Calculated properties

Q: What does PBEsol ΔSCF on r²SCAN+rVV10 geometries give for a C atom (in C6H14N; bonded to H, N and 2 C; one of 2 alike) of the adsorbed product of the step SiH3(NiPr2) → SiH3* + NiPr2* on adsorbate-free Ru(0001) (coverage 0.99 per nm²) (remark: not checked against measurements; the product may have lower forms)?
A: The core-level C 1s binding-energy shift (relative to C bonded to H, N and 2 C in gaseous SiH3(NiPr2), after adding the adsorbate-free surface's work function) is -1.03 eV.

Q: What does PBEsol ΔSCF on r²SCAN geometries give for a Cl–C defect pair (Cl_i–C_Si) in c-silicon (charge -1, atom: C with 3 Si at 1.89 to 1.90 Å, part of the defect) (remark: such values missed their lab check; one k-point can split like atoms by about 0.3 eV)?
A: The core-level C 1s binding-energy shift (relative to C on Si's site at charge 0) is -2.06 eV.

Task: estimate the r²SCAN ΔSCF on r²SCAN+rVV10 geometries result for a C atom (in C3H9Si; bonded to 3 H and Si; one of 3 alike) of the adsorbed product of the step O-H* + SiMe3(NMe2) → O-SiMe3* + HNMe2 on hydroxylated (001) surface of monoclinic HfO2 with 7.6 bridging OH groups per nm² (coverage 0.95 per nm²) (remark: not checked against measurements; the product may have lower forms).
Answer: core-level C 1s binding-energy shift (relative to C bonded to 3 H and Si in gaseous SiMe3(NMe2)) -0.72 eV, initial-state part of the C 1s shift (relative to C bonded to 3 H and Si in gaseous SiMe3(NMe2)) 0.25 eV and final-state (screening) part of the C 1s shift (relative to C bonded to 3 H and Si in gaseous SiMe3(NMe2)) -0.97 eV

Q: What does r²SCAN ΔSCF on r²SCAN+rVV10 geometries give for a C atom (in C6H16NSi; bonded to 3 H and C; one of 4 alike) of reacted SiH3(NiPr2) (split into C6H16NSi (on O) and H (on Si)) on dehydrated amorphous SiO2 with strained, exposed Si sites and 1.4 free OH/nm² (coverage 0.69 per nm²) (remark: not checked against measurements; one small patch, and a learned potential made the glass; the surface is metastable, as it has a lower form; other products may be lower)?
A: The core-level C 1s binding-energy shift (relative to C bonded to 3 H and C in gaseous SiH3(NiPr2)) is -0.16 eV, the initial-state part of the C 1s shift (relative to C bonded to 3 H and C in gaseous SiH3(NiPr2)) is 0.52 eV and the final-state (screening) part of the C 1s shift (relative to C bonded to 3 H and C in gaseous SiH3(NiPr2)) is -0.68 eV.

Task: estimate the r²SCAN ΔSCF on r²SCAN+rVV10 geometries result for a C atom (bonded to H and 2 C, and to Mo of the surface; C-C 1.43 to 1.45 Å, C-surface Mo 2.53 Å; one of 3 alike) of intact adsorbed benzaldehyde on adsorbate-free Mo(110) (coverage 0.89 per nm²) (remark: not checked against measurements).
Answer: core-level C 1s binding-energy shift (relative to C bonded to H and 2 C in gaseous benzaldehyde, 1.38 and 1.40 Å from its heavy neighbours, after adding the adsorbate-free surface's work function) -1.38 eV, initial-state part of the C 1s shift (relative to C bonded to H and 2 C in gaseous benzaldehyde, 1.38 and 1.40 Å from its heavy neighbours, after adding the adsorbate-free surface's work function) 1.43 eV and final-state (screening) part of the C 1s shift (relative to C bonded to H and 2 C in gaseous benzaldehyde, 1.38 and 1.40 Å from its heavy neighbours, after adding the adsorbate-free surface's work function) -2.81 eV

Task: estimate the PBEsol ΔSCF on r²SCAN+rVV10 geometries result for a C atom (bonded to 3 H and N; one of 8 alike) of intact adsorbed Ti(NMe2)4 on adsorbate-free Ir(111) (coverage 0.98 per nm²) (remark: not checked against measurements).
Answer: core-level C 1s binding-energy shift (relative to C bonded to 3 H and N in gaseous Ti(NMe2)4, after adding the adsorbate-free surface's work function) -0.07 eV

Q: What does PBEsol ΔSCF on r²SCAN+rVV10 geometries give for a C atom (in C2H5; bonded to 3 H and C) of reacted GaEt3 (split into C4H10Ga (on O) and C2H5 (on Ga)) on bare amorphous InGaZnO4 substrate (coverage 0.86 per nm²) (remark: not checked against measurements; one small patch, and a learned potential made the glass; other products may be lower)?
A: The core-level C 1s binding-energy shift (relative to C bonded to 3 H and C in gaseous GaEt3) is -0.28 eV.

Q: What does HSE06 ΔSCF on r²SCAN+rVV10 geometries give for a C atom (bonded to 2 N, and to Al of the surface) of intact adsorbed 1,3-dimethylimidazol-2-ylidene on amorphous Al2O3 with 7.2 OH per nm² (coverage 0.90 per nm²) (remark: not checked against measurements; one small patch, and a learned potential made the glass; the surface is metastable, as it has a lower form)?
A: The core-level C 1s binding-energy shift (relative to C bonded to 2 N in gaseous IMe) is 1.30 eV.

Task: estimate the r²SCAN ΔSCF on r²SCAN+rVV10 geometries result for a C atom (in CH3O; bonded to 3 H and O) of reacted MeOH (split into CH3O (on Al) and H (on N)) on clean AlN(10-10) surface (coverage 1.08 per nm²) (remark: not checked against measurements; other products may be lower).
Answer: core-level C 1s binding-energy shift (relative to C bonded to 3 H and O in gaseous MeOH) -2.09 eV, initial-state part of the C 1s shift (relative to C bonded to 3 H and O in gaseous MeOH) -0.67 eV and final-state (screening) part of the C 1s shift (relative to C bonded to 3 H and O in gaseous MeOH) -1.42 eV

Task: estimate the r²SCAN ΔSCF on r²SCAN+rVV10 geometries result for a C atom (in C9H10O2Ru; bonded to 3 H and C) of reacted RuCpEt(CO)2 (inserted into a surface Si-N bond) on amorphous Si3N4 (NH2: 4.3 nm⁻², NH: 4.3 nm⁻²) (coverage 0.86 per nm²) (remark: not checked against measurements; one small patch, and a learned potential made the glass; the surface is metastable, as it has a lower form; other products may be lower).
Answer: core-level C 1s binding-energy shift (relative to C bonded to 3 H and C in gaseous RuCpEt(CO)2) -1.84 eV, initial-state part of the C 1s shift (relative to C bonded to 3 H and C in gaseous RuCpEt(CO)2) -0.93 eV and final-state (screening) part of the C 1s shift (relative to C bonded to 3 H and C in gaseous RuCpEt(CO)2) -0.91 eV